Calculated properties

hexagonal TaN [P6̄m2], P bound to the Ta vacancy, P adjacent to 2 N | r²SCAN (remark: rough, from a coarse k-mesh) | V_rel: 0.4 Å^3
baddeleyite-type HfO₂, Si–Ba complex (Si(Hf)–Ba(Hf)), charge state -2 | r²SCAN | net Bader charge of one oxygen atom located 4.2 Å from the centre of the defect: -1.34 e | net Bader charge of one oxygen atom located 4.5 Å from the centre of the defect: -1.34 e
gaseous SnEt4, name: tetraethyltin | G0W0@ωB97X-D3(BJ)//ωB97X-D3(BJ) | electron binding energy of occupied level 1, numbered downward from the highest with degenerate levels taken together: 9.3 eV
cubic ScAl [Pm3̄m], Sc randomly substituted for Al, 6.1 defects per 100 total sites or 12% of Al sites, initial moments parallel, no phonons, isotropic average, spin-up and spin-down conductivities summed | LDA + Kubo-Greenwood on PBEsol geometries (remark: spin mixing could raise it; relaxed without spin) | residual resistivity ρ0: 143 micro-ohm cm | ρ_res/c (c = defect concentration): 23 μΩ cm per % of sites
β-Si3N4 [P63/m], interstitial P, charge +2, 1 unpaired electron, no free-carrier scattering, 1e20 defects/cm³, averaged over directions | HSE06 (partly with r2SCAN force constants) + T-matrix and Boltzmann transport (remark: the same calculation in r2SCAN missed its lab check on dopants that give free carriers; the defect's scattering is probably a little low; leaves out scattering by the defect's spin or reorientation; this method makes the pure crystal's conductivity far too high) | phonon thermal conductivity kph at 300 K for a Casimir length of 20 nm: 19.0 W/m·K | phonon thermal conductivity kph at 300 K for a Casimir length of 100 nm: 38.4 W/m·K | phonon thermal conductivity kph at 300 K for a Casimir length of 1000 nm: 67.0 W/m·K
amorphous In-Zn oxide (In:Zn = 1:5), O atom (of a hydroxyl; neighbours Zn at 1.93 Å (which has 4 O), Zn at 1.97 Å (4 O); H at 0.982 Å; 0.98 Å from the defect) at interstitial H (charge +1; as a hydroxyl; nearest metals Zn at 2.4 Å, Zn at 2.6 Å, Zn at 2.6 Å, Zn at 2.8 Å and Zn at 2.9 Å) | r²SCAN (remark: such values missed their lab check; a learned potential made the glass; includes a lasting rearrangement of the glass; the sign means little, as η is near 1) | C_Q (e²qQ/h) of ¹⁷O: 5.73 MHz | EFG tensor asymmetry: 0.89
cubic Ta [Im3̄m], P solute substituting for Ta at the 71° mixed dislocation with Burgers vector 1/2⟨111⟩, slip vector 1/2⟨111⟩ on (110), line sense along ⟨111⟩, one defect per 8.5 Å of dislocation length | GGA-PBEsol (remark: the same calculation in r2SCAN missed its lab check) | binding energy to the dislocation (positive = attractive): 1.64 eV
a-InGaZnO₄ obtained at a quenching rate of 270 K ps⁻¹, O atom (neighbours Zn at 2.05 Å (which has 4 O), In at 2.13 Å (5 O), In at 2.14 Å (5 O), In at 2.24 Å (5 O)), quenched sample no. 8, free of defects, convolved with a 1 eV broadening function, energies calibrated on the observed peak of ZnO | r2SCAN with a full core hole (remark: such values missed their lab check; a learned potential made the glass) | rising-edge energy at 0.25 Mb in the O K-edge absorption spectrum: 531.91 eV | centre of gravity of the oxygen K-edge X-ray absorption spectrum over 528–548 eV: 538.02 eV | E_peak (O K-edge XAS, peak 1 of 3): 533.2 eV | O K-edge photoabsorption peak location (no. 2 of 3): 538.2 eV | O K-edge photoabsorption peak location (no. 3 of 3): 542.7 eV
alpha-TeO2 [P41212], interstitial Au | r2SCAN with HSE06 band edges (remark: a lower state may be missing; spin-orbit coupling matters here, and is left out; less sure for a partly filled d or f shell; the carriers may be the host's own; the host's gap may be too narrow) | (-/+) defect level above the top of the valence band: 2.50 eV | (-/+) defect level below the bottom of the conduction band: 1.67 eV
HBr-covered GaN(101̄0) (4.1 HBr/nm², initially bare), removal of one surface atom as NH3(g), 0.99 nm² surface cell | HSE06//r2SCAN+rVV10 (remark: not checked against measurements; an upper bound) | energy cost of removal at the easiest site found, with any ligands abstracted from the surface: 5.75 eV
hydroxylated bixbyite In₂O₃(111) surface with 3.4 bridging OH/nm², those unreacted O-H bonds that were held in place (2 per cell) around the step O-H* + HfCl4 → O-HfCl3* + HCl, cell area 1.8 nm² | finite-field PBEsol (remark: not checked against measurements; the product may have lower forms; each bond is taken as a local mode) | total IR intensity of their stretching modes after the reaction step (electric field normal to the surface): 34 km/mol
Cu [Fm-3m], ordered alloy with Ta on 1 of 16 Cu sites, neutral Cu15Ta cell of symmetry Im-3m, in tension along [110], other stresses relaxed | GGA-PBEsol (remark: not checked against measurements; earlier instabilities weren't tested) | ideal tensile strength (first maximum of the true stress): 4.42 GPa | engineering tensile strain at peak stress: 6.2 % | ideal tensile strength change (σ_alloy − σ_host)/σ_host: -22.1 %